First-principles data

Formula	Symmetry	System	Method	Remark	Result
RhRu	No. 187	-	r2SCAN	-	shear modulus 148 GPa; Young's modulus 384 GPa
D024 ZrPd3	P63/mmc	-	r2SCAN	-	calculated band gap 0.00 eV
Al3NZr3	No. 227	(100) face	r2SCAN	-	surface energy 1.97 J/m2
CaCu3Y	No. 63	-	r2SCAN	-	density 5.18 g/cm³; energy above competing phases 29 meV/atom; cohesive energy 3.74 eV/atom; states at Fermi level 0.64 per eV per atom
BaFeSm2Te5	No. 140	(001) face	r2SCAN	-	surface energy 0.41 J/m2
CdZn4Se5	I-4m2	-	r2SCAN	-	binding energy of a hydrogen-like donor 18.3 meV; orbital radius of a hydrogen-like donor 40.4 Å; static permittivity that screens a point charge 9.7
AlBCu2S4	No. 82	-	an optimally tuned hybrid with spin-orbit coupling	-	calculated band gap 3.22 eV
BeCu2SiTe4	No. 121	-	r2SCAN	-	bulk modulus 59 GPa
Bi3SbTe6	No. 11	-	the study of doping limits (r2SCAN+rVV10, against HSE06's band edges)	-	p-type doping limit above the valence-band top 0.12 eV
CoTi2V2	No. 139	(110) face	RPBE	-	adsorption energy of whole N2 in RPBE -2.53 eV
GeTa2	No. 140	(112) face, slab: large	r2SCAN	-	adsorption energy of H by r2SCAN -1.34 eV; adsorption energy of S by r2SCAN -3.01 eV; adsorption energy of H less that of S by r2SCAN 1.67 eV
K3GaS3	P21/c	(012) surface	r2SCAN	-	surface energy 0.27 J/m2
RbNaSe2O7	P-1	-	r2SCAN	-	density 3.58 g/cm³; energy above competing phases -8 meV/atom; cohesive energy 3.62 eV/atom
Cu4Ge2Hf3	No. 189	(11-21) face	r2SCAN	-	adsorption energy of whole H2O in r2SCAN -1.20 eV
La3Ga5O12 (lanthanum gallium garnet)	No. 230	sodium incorporated on the lanthanum sublattice	r2SCAN, against HSE06's band edges	-	defect's deepest level, from the nearer band edge 1.52 eV
3C-SiC	F-43m	interstitial Na	a hydrogen-like model (on r2SCAN's band mass)	a hydrogen-like estimate	defect's donor level, below the conduction-band bottom 0.04 eV; defect's deepest level, from the nearer band edge 0.04 eV
Co2La3Sn7	No. 65	-	r2SCAN+rVV10	-	shear modulus 42 GPa; Young's modulus 106 GPa
Ca2Rh3Si	No. 166	(20-25) face	r2SCAN	-	work function 3.19 eV
Cu4Ge4La3	No. 71	(105) face	r2SCAN	-	surface energy 1.19 J/m2
Bi31FeO32Se16	No. 99	-	r2SCAN	the magnetic order is undecided	net magnetic moment 0.06 μB/atom
ε-tricopper antimonide	-	-	r2SCAN	-	volume 14.6 Å³/atom
NiTe4Zr2	No. 164	-	r2SCAN+rVV10	the magnetic order is undecided	largest atomic moment 0.74 μB; magnetisation 0.00 T; size of the spin polarisation at Fermi level 50 %; lead of parallel spins over the best other order 2 meV per magnetic atom
Co3NaO6	No. 5	-	r2SCAN+U	-	density 4.32 g/cm³; energy above competing phases 33 meV/atom
Ba8CdO24Zn15	No. 42	(110) face	r2SCAN	-	surface energy 1.11 J/m2